Computed values

| crystal | case | functional | remark | result |
|---|---|---|---|---|
| InGaZnO4 (amorphous, low density, 5.53 g/cm³) | O atom (neighbours Ga at 1.83 Å (which has 4 O), In at 2.19 Å (6 O), In at 2.21 Å (6 O)), quench 3, defect-free, rearranged to lower energy, 1 eV broadening, energies calibrated to expt. ZnO peak | LAK with a full core hole on r²SCAN geometries | not checked against measurements; a learned potential made the glass | maximum cross-section σ_max of the 1st of 2 O K-edge absorption peaks 1.04 Mb; oxygen K-edge photoabsorption cross section at peak 2 of 2 0.74 Mb |
| amorphous ternary oxide containing indium and gallium in a mole ratio of 3 to 1 | O atom (neighbours Ga at 1.91 Å (which has 5 O), In at 2.09 Å (5 O), In at 2.35 Å (6 O), In at 2.40 Å (6 O); 2.88 Å from the defect) at an O vacancy (charge +2; the missing O was bonded to 2 In and 1 Ga; nearest metals In at 2.1 Å, Ga at 2.4 Å, In at 2.8 Å, In at 3.1 Å and In at 3.5 Å), broadening = 1 eV, energy calibrated to expt. ZnO peak | r²SCAN with half a core hole | not checked against measurements; a learned potential made the glass; includes a lasting rearrangement of the glass | maximum cross-section σ_max of the 1st of 4 O K-edge absorption peaks 1.07 Mb; oxygen K-edge photoabsorption cross section at peak 2 of 4 0.83 Mb; O K-edge XANES intensity at the top of peak 3 of 4 (as a cross section) 0.68 Mb; cross section at the 4th of 4 maxima in the O K-edge XANES 0.43 Mb |
| amorphous In-Ga-Zn oxide (In:Ga:Zn = 1:3:2) | O atom (neighbours Ga at 1.86 Å (which has 4 O), Ga at 1.94 Å (4 O), Zn at 2.17 Å (5 O), In at 2.20 Å (5 O)), defect-free, quenched sample 2, 1 eV broadening, energy scale calibrated to ZnO's measured peak | r²SCAN with a full core hole | not checked against measurements; a learned potential made the glass | maximum cross-section σ_max of the 1st of 3 O K-edge absorption peaks 1.15 Mb; oxygen K-edge photoabsorption cross section at peak 2 of 3 1.03 Mb; O K-edge XANES intensity at the top of peak 3 of 3 (as a cross section) 1.09 Mb |
| amorphous In2O3 (a-In2O3) | O atom (neighbours In at 2.10 Å (which has 5 O), In at 2.10 Å (5 O), In at 2.10 Å (5 O); 3.16 Å from the defect) at an O vacancy (charge +2; the missing O was bonded to 3 In; nearest metals In at 2.1 Å, In at 2.1 Å, In at 2.3 Å, In at 3.5 Å and In at 3.6 Å), broadening = 1 eV, energy calibrated to expt. ZnO peak | LAK with a full core hole on r²SCAN geometries | not checked against measurements; a learned potential made the glass; includes a lasting rearrangement of the glass | maximum cross-section σ_max of the 1st of 3 O K-edge absorption peaks 1.26 Mb; oxygen K-edge photoabsorption cross section at peak 2 of 3 0.61 Mb; O K-edge XANES intensity at the top of peak 3 of 3 (as a cross section) 0.37 Mb |
| amorphous 5:1:3 indium-gallium-zinc oxide | O atom (neighbours Ga at 1.85 Å (which has 4 O), Ga at 1.86 Å (4 O), In at 2.20 Å (6 O)), melt-quench model no. 2, without defects, 1 eV smearing, energy calibration from the experimental ZnO peak position | r²SCAN with half a core hole | not checked against measurements; a learned potential made the glass | maximum cross-section σ_max of the 1st of 2 O K-edge absorption peaks 1.25 Mb; oxygen K-edge photoabsorption cross section at peak 2 of 2 0.41 Mb |
| amorphous 4:1:1 indium-gallium-zinc oxide | O atom (of a hydroxyl; neighbours In at 2.12 Å (which has 6 O), In at 2.20 Å (6 O), In at 2.38 Å (6 O); H at 0.984 Å; 0.98 Å from the defect) at interstitial H (charge +1; as a hydroxyl; nearest metals In at 2.7 Å, In at 2.7 Å, In at 2.8 Å, In at 3.0 Å and In at 3.1 Å), broadening = 1 eV, energy calibrated to expt. ZnO peak | r²SCAN with half a core hole | not checked against measurements; a learned potential made the glass; the structure isn't a minimum in HSE06; includes a lasting rearrangement of the glass | maximum cross-section σ_max of the 1st of 3 O K-edge absorption peaks 0.75 Mb; oxygen K-edge photoabsorption cross section at peak 2 of 3 1.19 Mb; O K-edge XANES intensity at the top of peak 3 of 3 (as a cross section) 0.52 Mb |
| amorphous ternary oxide containing indium and zinc in a mole ratio of 1 to 1 | mean spectrum of 8 random O atoms, melt-quench model no. 1, without defects, 1 eV smearing, energy calibration from the experimental ZnO peak position | r²SCAN with half a core hole | not checked against measurements; a learned potential made the glass | maximum cross-section σ_max of the 1st of 2 O K-edge absorption peaks 0.85 Mb; oxygen K-edge photoabsorption cross section at peak 2 of 2 0.89 Mb |
| amorphous 1:2:1 indium-gallium-zinc oxide | O atom (neighbours Ga at 1.82 Å (which has 4 O), Zn at 2.01 Å (5 O), In at 2.10 Å (6 O)), melt-quench model no. 3, without defects, 1 eV smearing, energy calibration from the experimental ZnO peak position | LAK with a full core hole on r²SCAN geometries | not checked against measurements; a learned potential made the glass | maximum cross-section σ_max of the 1st of 3 O K-edge absorption peaks 0.82 Mb; oxygen K-edge photoabsorption cross section at peak 2 of 3 0.83 Mb; O K-edge XANES intensity at the top of peak 3 of 3 (as a cross section) 0.79 Mb |